Relaxed structures from a DFT study of Mo on Ti's site in TiO2 (P42/mnm)

They can include metastable forms and reference structures, such as a clean host or a free molecule. Learned potentials proposed many of the starting structures, and made any amorphous part.

A periodic cell (MoO96Ti47, net moment 2 μB), relaxed in HSE06:
144
Lattice="0 9.1924 8.8595 9.1924 0 -8.8595 0 9.1924 -8.8595" pbc="T T T"
O 7.792 7.779 -14.762
Ti 9.156 9.219 -14.754
O 8.301 5.491 -13.287
Ti 6.945 6.914 -13.288
O 5.497 8.305 -13.293
O 8.295 10.092 -13.274
Ti 9.135 4.548 -11.82
O 7.783 7.787 -11.81
Ti 4.534 9.126 -11.813
O 6.001 10.61 -11.81
O 7.785 12.391 -11.81
Ti 9.164 13.757 -11.808
Ti 6.837 11.491 -10.351
O 8.294 5.487 -10.335
Ti 6.905 6.941 -10.329
O 5.489 8.299 -10.336
O 3.703 10.08 -10.339
O 8.3 10.088 -10.332
O 5.488 12.898 -10.334
O 8.303 14.68 -10.339
O 7.79 3.186 -8.855
Ti 9.172 4.63 -8.856
O 5.998 6.001 -8.859
O 3.183 7.789 -8.861
O 7.785 7.788 -8.865
Ti 4.598 9.25 -8.874
Ti 9.178 9.175 -8.859
O 5.998 10.598 -8.863
O 7.789 12.389 -8.855
Ti 4.594 13.784 -8.858
Ti 9.171 13.835 -8.865
Ti 6.926 2.351 -7.395
O 5.48 3.709 -7.383
O 3.701 5.491 -7.385
O 8.298 5.488 -7.388
Ti 6.839 6.844 -7.378
Ti 2.374 6.94 -7.381
O 5.487 8.296 -7.382
O 3.704 10.09 -7.388
O 8.3 10.085 -7.387
Ti 2.303 11.457 -7.363
Ti 6.967 11.527 -7.389
O 5.491 12.895 -7.386
O 8.299 14.686 -7.387
Ti 6.858 16.035 -7.375
O 8.258 0.933 -7.286
O 0.9 8.294 -7.349
O 5.98 1.419 -5.889
O 3.192 3.193 -5.903
O 7.774 3.214 -5.895
Ti 4.546 4.556 -5.897
O 1.405 6.001 -5.9
O 6.003 6.002 -5.907
O 3.191 7.788 -5.905
O 7.789 7.784 -5.908
Ti 9.179 9.132 -5.921
Ti 4.667 9.188 -5.904
O 1.415 10.593 -5.909
O 6.002 10.594 -5.907
O 3.194 12.384 -5.906
O 7.788 12.382 -5.912
Ti 4.627 13.745 -5.897
O 6 15.192 -5.909
O 8.299 10.084 -4.452
Ti 6.844 2.307 -4.422
O 5.482 3.708 -4.427
O 3.702 5.49 -4.427
O 8.302 5.496 -4.425
Ti 2.235 6.925 -4.426
Ti 6.942 6.863 -4.433
O 0.893 8.301 -4.409
O 5.485 8.302 -4.432
O 3.704 10.087 -4.428
Ti 6.924 11.436 -4.439
Ti 2.337 11.49 -4.418
O 0.889 12.888 -4.435
O 5.491 12.896 -4.434
O 3.709 14.674 -4.434
Ti 2.296 16.032 -4.446
O 3.191 3.191 -2.954
Ti 4.583 4.658 -2.96
O 5.999 5.999 -2.954
O 3.191 7.792 -2.952
O 7.776 7.79 -2.955
Ti 4.542 9.149 -2.964
O 1.404 10.6 -2.953
O 6.003 10.6 -2.957
O 3.189 12.38 -2.954
O 7.787 12.385 -2.959
Ti 4.649 13.841 -2.959
O 1.42 15.171 -2.969
O 6.001 15.192 -2.955
O 3.212 16.965 -2.969
O 1.406 6.006 -2.95
Ti 0.018 9.262 -2.937
O 0.931 17.451 -1.575
Ti 2.305 2.376 -1.483
O 0.893 3.702 -1.479
O 3.7 5.491 -1.477
Ti 2.238 6.867 -1.473
Ti 6.867 6.947 -1.492
O 0.892 8.301 -1.473
O 5.488 8.299 -1.478
O 3.704 10.089 -1.475
O 8.292 10.092 -1.514
Ti 2.311 11.546 -1.473
Ti 6.828 11.457 -1.483
O 0.895 12.897 -1.477
O 5.49 12.894 -1.475
O 3.71 14.675 -1.48
Ti 2.27 16.042 -1.472
Mo 0 -0.001 0
O 1.408 1.413 0.001
O 3.193 3.195 -0.004
O 1.402 5.999 -0.007
O 5.997 6.001 0.002
O 3.194 7.79 0.001
O 7.78 7.783 -0.005
Ti 4.552 9.212 0.004
O 1.405 10.602 0.002
O 6.006 10.597 -0.001
O 3.191 12.388 -0.003
Ti 4.584 13.775 0.001
O 1.401 15.199 -0.006
O 0.891 3.704 1.48
O 3.705 5.488 1.472
Ti 2.368 6.904 1.489
O 0.891 8.298 1.47
O 5.492 8.304 1.48
O 3.703 10.086 1.473
Ti 2.241 11.454 1.474
O 0.897 12.899 1.479
Ti 0.032 4.557 2.944
O 3.195 7.779 2.947
Ti 4.66 9.199 2.946
O 1.409 10.597 2.949
O 1.41 5.995 2.95
Ti 0.069 13.796 2.959
O 0.896 8.291 4.412
O 3.693 10.079 4.433
Ti 2.323 11.448 4.43
O 0.889 12.897 4.428
Ti 0.053 9.191 5.894
O 1.401 10.605 5.901
